Calculated properties

* CeTe3 (cerium tritelluride), two-dimensional crystal, biaxial strain ε_∥ = -1%: r²SCAN+rVV10 calculated E_gap 0.00 eV
* TiPBr, sheet: DFT (PBEsol) (remark: doubtful) density of electronic states g(E) within roughly 0.2 eV on either side of the Fermi level 0.193 states/eV per atom
* CdSnP2 (P3m1), +1.5% uniaxial strain along [11-20], other dimensions held: DFT (PBE) density of electronic states g(E) within roughly 0.2 eV on either side of the Fermi level 0.136 states/eV per atom, E_strain 1.699 meV/atom, uniaxial stress (tension positive) 1.285 GPa
* MgZnO2 (P4mm): HSE06@PBE calculated E_gap 3.80 eV [expt.: Mg0.5Zn0.5O (alloy): band gap = 4.5 eV (film, metastable solid solution)]